Calculated properties

formula	system	method	remark	0 K thermochemical limit for the reaction [eV]
gas-phase dissociative electron attachment e⁻ + BEtCl2 → BEtCl + Cl⁻	-	B2GP-PLYP-D3(BJ)//ωB97X-D3(BJ)	not checked against measurements	1.64
the gas-phase dissociative electron attachment e⁻ + InF3 → InF2⁻ + F	-	PBE0-D3(BJ)//ωB97X-D3(BJ)	not checked against measurements	1.11
gas-phase dissociative ionization e⁻ + Ru(Me-amd)2(CO)2 → Ru(Me-amd)2(CO) + CO⁺ + 2 e⁻	Me-amd: N,N'-dimethylacetamidinato	PBE0-D3(BJ)//ωB97X-D3(BJ)	not checked against measurements	15.87
the gas-phase dissociative electron attachment e⁻ + GaCl2(NSi2H6) → GaCl2 + NSi2H6⁻	-	B2GP-PLYP-D3(BJ)//ωB97X-D3(BJ)	not checked against measurements	1.12
gas-phase dissociative electron attachment e⁻ + SiMe4 → SiMe3⁻ + CH3	-	ωB97M-V//ωB97X-D3(BJ)	not checked against measurements	3.10
electron-impact cracking of AlBr3(CO) gas to AlBr2(CO)⁺ + Br + 2e⁻	-	CCSD(T)//ωB97X-D3(BJ)	not checked against measurements	11.17
electron-impact cracking of InH(NH3) gas to In(NH3)⁺ + H + 2e⁻	-	B2GP-PLYP-D3(BJ)//ωB97X-D3(BJ)	not checked against measurements	7.34
the gas-phase dissociative ionization e⁻ + AlCl2(NCO) → AlCl(NCO)⁺ + Cl + 2 e⁻	-	ωB97M-V//ωB97X-D3(BJ)	not checked against measurements	12.68